InSc2Y3N6 [Cm] was studied in r²SCAN (remark: doubtful: it includes the strain energy of another functional's geometry), where its formation energy referenced to the C2/m phases of Sc5InN6 and Y5InN6 equals 43.67 meV per atom.